Calculated properties

Within PBE+D3, half-Heusler titanium cobalt antimonide is found to have an E_f of -0.70 eV per atom.
Mn3Ta2O8 [I41/a] was studied in vdW-DF-cx, where its E_f equals -2.24 eV per atom.
rocksalt baria [Fm-3m, cubic] was studied in BEEF-vdW, where its E_f equals -2.63 eV per atom. In the lab, it shows a formation enthalpy of -553.5 kJ/mol.
iodargyrite (silver monoiodide) was studied in r2SCAN, where its E_f equals -0.30 eV per atom. Measurements on it find a formation enthalpy of -14.9 kcal/mol (hexagonal).
Within revPBE+D3, Ba6SbB3S12 [P21/c, monoclinic] is found to have an E_f of -1.51 eV per atom.
Within BEEF-vdW, lutetium nickel borocarbide [I4/mmm, tetragonal] is found to have an E_f of -0.46 eV per atom.
LiBa4Ta3O12 [P63mc, hexagonal] was studied in BLYP, where its E_f equals -3.10 eV per atom.
Within OFR2, skutterudite cobalt triarsenide is found to have an E_f of -0.36 eV per atom.
Ba3Dy2P4S16 [Pbcn, orthorhombic] was studied in revPBE+D3, where its E_f equals -1.27 eV per atom.
Within r2SCAN, zincblende magnesium monosulfide is found to have an E_f of -1.65 eV per atom. When MgS (Fm-3m) is measured, the formation enthalpy is -346 kJ/mol (298.15 K).
KTA [Pna21, orthorhombic] was studied in revPBE, where its E_f equals -2.01 eV per atom.
Within PBE, AlB2-type uranium diboride is found to have an E_f of -0.60 eV per atom. Experiment gives it a formation enthalpy of -164.5 kJ/mol (298 K).
MnBr2 [P-3m1] was studied in HSEsol, where its E_f equals -1.33 eV per atom. Experiment gives it a formation enthalpy of -92 kcal/mol, or -1.33 eV/atom (298 K, from Mn(s) and liquid Br2, evaluated from literature data).
Fe3C-type Pd3Si (geometry: r2SCAN) was studied in RPA, where its E_f equals -0.58 eV per atom. As measured, it has a formation enthalpy of -252.3 kJ/mol.
Cu2MnAl Heusler alloy [Fm-3m, cubic] was studied in HSE06, where its E_f equals -0.21 eV per atom.
Hg3AsS4Cl [P63mc] was studied in BEEF-vdW, where its E_f equals -0.18 eV per atom.